freestanding GaN thin film with (0001) orientation and 3 cation layers derived from the wurtzite structure (P63mc), (2×2) cell, OH⁻(ads) on the (+) face, H⁺(ads) on the (−) face, 3 of each per 35 Å² | r²SCAN+rVV10 (remark: not checked against measurements) | projection of the mid-slab polar displacement onto its bulk direction, normalized by the bulk magnitude: 117 % | modulus of the in-plane polar displacement u_IP (cations relative to anions, slab centre): 0.031 Å | polar displacement of cations relative to anions at the film center, toward the positive surface: 0.746 Å